First-principles data

pristine TiN(100), F atom (bonded to Ta) of intact adsorbed TaF5, surface coverage 0.86 nm⁻² by r²SCAN+rVV10 → bond length d(F-Ta) 1.90 Å, Δz above the uppermost heavy atom of the adsorbate-free surface 4.0 Å